Relaxed structures from a DFT study of Ga on As's site next to N on As's site in GaAs (F-43m)

They can include metastable forms, forms that only their symmetry keeps from distorting, and reference structures, such as a clean host or a free molecule. Many lattices were held, and may come from another functional. Learned potentials proposed many of the starting structures, and made any amorphous part.

A supercell with the defect (106 As, 109 Ga and 1 N atoms, charge -1, net moment 1 μB), relaxed in HSE06:
216
Lattice="0 0 -17.0037 17.0042 0 0 0 -17.0043 0" pbc="T T T"
Ga 2.826 -14.184 -16.995
Ga 8.499 -14.169 -17
Ga 14.177 -14.179 -16.999
Ga 0.003 -11.325 -16.993
Ga 5.665 -11.333 -16.998
Ga 11.347 -11.329 -16.997
Ga 2.842 -8.475 -16.985
Ga 8.509 -8.498 -16.997
Ga 5.652 -5.674 -16.995
Ga 2.729 -2.919 -16.984
Ga 8.503 -2.84 -16.996
Ga 14.171 -2.803 -16.973
Ga 5.652 -0.021 -16.989
Ga 14.19 -8.435 -16.939
Ga 11.393 -5.66 -16.946
Ga 17 -0.076 -16.949
As 1.408 -15.609 -15.58
As 7.083 -15.592 -15.585
As 12.748 -15.584 -15.586
As 4.246 -12.754 -15.583
As 9.925 -12.753 -15.583
As 15.59 -12.753 -15.584
As 1.417 -9.903 -15.581
As 7.099 -9.927 -15.58
As 12.767 -9.904 -15.576
As 4.264 -7.088 -15.553
As 9.93 -7.075 -15.577
As 7.08 -4.252 -15.584
As 4.219 -1.458 -15.608
As 9.922 -1.419 -15.585
As 15.607 -6.974 -15.504
As 12.837 -4.248 -15.503
As 15.591 -1.494 -15.481
Ga 1.357 -4.249 -15.449
Ga 5.651 -14.19 -14.166
Ga 11.34 -14.173 -14.168
Ga 17.001 -14.183 -14.166
Ga 2.831 -11.326 -14.165
Ga 8.518 -11.332 -14.165
Ga 14.183 -11.329 -14.162
Ga 0.024 -8.46 -14.162
Ga 5.676 -8.508 -14.171
Ga 11.383 -8.455 -14.165
Ga 8.501 -5.662 -14.163
Ga 2.825 -5.621 -14.175
Ga 5.645 -2.844 -14.163
Ga 11.354 -2.83 -14.171
Ga 2.776 -0.087 -14.175
Ga 8.506 -0.005 -14.165
Ga 14.164 -0.013 -14.188
Ga 16.74 -3.207 -13.968
Ga 14.373 -5.46 -13.929
As 4.214 -15.631 -12.769
As 15.588 -15.607 -12.755
As 1.415 -12.754 -12.755
As 7.083 -12.758 -12.754
As 12.759 -12.753 -12.754
As 9.948 -9.896 -12.756
As 15.594 -9.897 -12.759
As 9.931 -4.252 -12.753
As 1.312 -1.527 -12.787
As 12.835 -1.496 -12.751
As 7.082 -1.421 -12.757
As 9.95 -15.617 -12.748
As 4.222 -9.887 -12.743
As 7.088 -7.086 -12.748
As 1.362 -7.003 -12.733
As 12.821 -7.017 -12.745
As 4.274 -4.265 -12.715
N 15.515 -4.284 -12.69
Ga 16.774 -5.468 -11.549
Ga 14.365 -3.068 -11.532
Ga 2.815 -2.827 -11.357
Ga 0.019 -0.033 -11.351
Ga 2.83 -14.186 -11.347
Ga 8.514 -14.187 -11.341
Ga 14.182 -14.179 -11.346
Ga 5.652 -11.326 -11.343
Ga 11.343 -11.335 -11.339
Ga 17 -11.33 -11.345
Ga 2.77 -8.456 -11.329
Ga 8.508 -8.501 -11.339
Ga 14.168 -8.493 -11.329
Ga 5.686 -5.66 -11.318
Ga 11.344 -5.675 -11.327
Ga 8.504 -2.84 -11.343
Ga 11.391 -0.055 -11.343
Ga 5.659 -0.009 -11.343
As 15.581 -7.015 -9.987
As 12.815 -4.257 -9.981
As 1.334 -4.249 -10.008
As 15.587 -1.5 -10.005
As 1.412 -15.597 -9.926
As 7.083 -15.594 -9.927
As 12.763 -15.598 -9.932
As 4.245 -12.76 -9.929
As 9.922 -12.756 -9.923
As 15.587 -12.752 -9.925
As 1.409 -9.922 -9.916
As 7.083 -9.919 -9.923
As 12.755 -9.919 -9.918
As 4.243 -7.081 -9.925
As 9.921 -7.088 -9.916
As 7.103 -4.25 -9.903
As 4.24 -1.422 -9.925
As 9.929 -1.425 -9.931
Ga 2.779 -5.663 -8.563
Ga 11.381 -2.837 -8.55
Ga 14.177 -0.055 -8.562
Ga 5.668 -14.172 -8.508
Ga 11.343 -14.179 -8.509
Ga 17.002 -14.177 -8.512
Ga 2.828 -11.34 -8.506
Ga 8.501 -11.338 -8.505
Ga 14.175 -11.334 -8.505
Ga 5.661 -8.499 -8.506
Ga 11.339 -8.504 -8.5
Ga 17.001 -8.457 -8.55
Ga 8.515 -5.666 -8.496
Ga 14.163 -5.676 -8.511
Ga 0.005 -2.832 -8.523
Ga 5.661 -2.836 -8.509
Ga 2.835 -0.001 -8.506
Ga 8.507 -0.007 -8.51
As 4.25 -15.586 -7.086
As 9.921 -15.59 -7.088
As 15.579 -15.615 -7.122
As 1.412 -12.754 -7.089
As 7.085 -12.755 -7.087
As 12.757 -12.755 -7.088
As 4.25 -9.923 -7.088
As 9.919 -9.92 -7.083
As 15.591 -9.893 -7.11
As 1.408 -7.075 -7.098
As 7.086 -7.085 -7.088
As 12.753 -7.087 -7.083
As 4.219 -4.257 -7.119
As 15.587 -4.251 -7.1
As 9.951 -4.245 -7.112
As 1.415 -1.418 -7.091
As 7.085 -1.42 -7.09
As 12.761 -1.422 -7.102
Ga 2.83 -14.165 -5.671
Ga 8.503 -14.173 -5.668
Ga 14.176 -14.183 -5.68
Ga 5.667 -11.337 -5.666
Ga 11.341 -11.336 -5.665
Ga 17 -11.326 -5.678
Ga 2.83 -8.499 -5.679
Ga 8.502 -8.5 -5.664
Ga 14.176 -8.499 -5.668
Ga 5.656 -5.665 -5.685
Ga 11.336 -5.665 -5.674
Ga 17.001 -5.658 -5.672
Ga 2.83 -2.837 -5.674
Ga 8.518 -2.838 -5.685
Ga 14.175 -2.837 -5.678
Ga 5.667 -0.004 -5.669
Ga 11.343 -0.005 -5.674
Ga 17 0.001 -5.68
As 1.409 -15.58 -4.263
As 7.083 -15.588 -4.251
As 12.757 -15.589 -4.252
As 9.921 -12.753 -4.25
As 1.415 -9.915 -4.252
As 4.249 -7.085 -4.257
As 7.097 -4.254 -4.265
As 1.415 -4.249 -4.251
As 12.742 -4.244 -4.264
As 4.249 -1.42 -4.253
As 9.921 -1.419 -4.253
As 15.581 -1.411 -4.264
As 4.249 -12.753 -4.248
As 15.587 -12.752 -4.248
As 7.085 -9.919 -4.249
As 12.76 -9.915 -4.246
As 9.925 -7.083 -4.247
As 15.588 -7.079 -4.249
Ga 2.821 -17 -2.842
Ga 5.664 -14.174 -2.828
Ga 11.342 -14.168 -2.833
Ga 17 -14.185 -2.817
Ga 2.832 -11.333 -2.828
Ga 8.504 -11.335 -2.83
Ga 14.181 -11.318 -2.815
Ga 0.006 -8.49 -2.824
Ga 5.668 -8.498 -2.831
Ga 11.346 -8.495 -2.822
Ga 2.842 -5.663 -2.83
Ga 8.516 -5.665 -2.819
Ga 14.158 -5.655 -2.848
Ga 5.669 -2.844 -2.836
Ga 11.337 -2.833 -2.827
Ga 17 -2.818 -2.839
Ga 8.5 -0.003 -2.833
Ga 14.174 -0.002 -2.826
As 4.248 -15.594 -1.415
As 9.917 -15.583 -1.418
As 15.597 -15.622 -1.384
As 1.414 -12.753 -1.411
As 7.083 -12.751 -1.415
As 12.763 -12.751 -1.411
As 4.244 -9.908 -1.409
As 9.924 -9.918 -1.413
As 15.588 -9.88 -1.381
As 1.414 -7.063 -1.406
As 7.087 -7.082 -1.412
As 12.768 -7.073 -1.402
As 9.95 -4.256 -1.385
As 4.248 -4.245 -1.415
As 15.547 -4.219 -1.443
As 1.421 -1.413 -1.429
As 7.085 -1.422 -1.415
As 12.749 -1.414 -1.413
Ga 11.333 -17 0.001
Ga 16.98 -5.599 -0.033
